Simulation summary

crystalline AlAs (F-43m) containing 6.25 Si_As impurities per hundred As sites (1.4×10²¹ cm⁻³), periodic array of neutral dopants, at the undoped r2SCAN lattice, no spin-orbit coupling; HSE06 on r2SCAN geometries (remark: this method missed its lab check; the mass is rough, as the band is strongly mixed); hole optical effective mass 0.533 m0; ωp (unscreened) 1.88 eV
InAlP2 (P-4m2) with Zn on 3.12% of the In sites (3.4×10²⁰ cm⁻³), ordered alloy, periodic array of neutral dopants, at the undoped r2SCAN lattice, no spin-orbit coupling; TASK on r2SCAN geometries (remark: the same calculation in HSE06 missed its lab check); hole optical effective mass 0.594 m0; ωp (unscreened) 0.888 eV
C-substituted AlAs (F-43m, 3.12% C occupancy on the As site, 6.8×10²⁰ cm⁻³), periodic array of neutral dopants, at the undoped r2SCAN lattice, no spin-orbit coupling; r2SCAN (remark: the same calculation in HSE06 missed its lab check); hole optical effective mass 0.562 m0; ωp (unscreened) 1.29 eV
CdTe (F-43m) with Sb on 3.12% of the Te sites (4.5×10²⁰ cm⁻³), periodic array of neutral dopants, at the undoped r2SCAN+rVV10 lattice, no spin-orbit coupling; r2SCAN (remark: the same calculation in HSE06 missed its lab check; the mass is rough, as the band is strongly mixed); hole optical effective mass 0.619 m0; ωp (unscreened) 1.00 eV
crystalline AlP (F-43m) containing 6.25 Zn_Al impurities per hundred Al sites (1.5×10²¹ cm⁻³), periodic array of neutral dopants, at the undoped r2SCAN lattice, no spin-orbit coupling; HSE06 on r2SCAN geometries (remark: this method missed its lab check); hole optical effective mass 0.628 m0; ωp (unscreened) 1.83 eV
BP (F-43m) with Be on 1.56% of the B sites (6.7×10²⁰ cm⁻³), periodic array of neutral dopants, at the undoped r2SCAN lattice, no spin-orbit coupling; HSE06 on r2SCAN geometries (remark: this method missed its lab check); hole optical effective mass 0.409 m0; ωp (unscreened) 1.50 eV
Tl-substituted SiGe (F-43m, 1.56% Tl occupancy on the Si site, 3.7×10²⁰ cm⁻³), ordered alloy, periodic array of neutral dopants, at the undoped r2SCAN lattice, no spin-orbit coupling; r2SCAN (remark: the same calculation in HSE06 missed its lab check); hole optical effective mass 0.330 m0; ωp (unscreened) 1.24 eV
Mg-substituted AlAs (F-43m, 3.12% Mg occupancy on the Al site, 6.8×10²⁰ cm⁻³), periodic array of neutral dopants, at the undoped r2SCAN lattice, no spin-orbit coupling; r2SCAN (remark: the same calculation in HSE06 missed its lab check); hole optical effective mass 0.581 m0; ωp (unscreened) 1.27 eV
zinc-doped InAlP2 (P-4m2) with [Zn_In] = 1.4×10²¹ cm⁻³ (12.5% of that sublattice), ordered alloy, periodic array of neutral dopants, at the undoped r2SCAN lattice, no spin-orbit coupling; HSE06 on r2SCAN geometries (remark: this method missed its lab check); hole optical effective mass 0.657 m0; ωp (unscreened) 1.69 eV
germanium (space group Fd-3m) substitutionally doped with zinc to 6.8×10²⁰ atoms/cm³ (1.56 atomic percent), periodic array of neutral dopants, at the undoped r2SCAN lattice, no spin-orbit coupling, conduction band edge taken at L; LAK on r2SCAN geometries (remark: the same calculation in HSE06 missed its lab check); hole optical effective mass 0.334 m0; ωp (unscreened) 2.38 eV
Be-substituted cubic BN (F-43m) ([Be] = 5.3×10²¹ cm⁻³, 6.25% of B sites), periodic array of neutral dopants, at the undoped r2SCAN lattice, no spin-orbit coupling; r2SCAN (remark: the same calculation in HSE06 missed its lab check); hole optical effective mass 0.811 m0; ωp (unscreened) 3.01 eV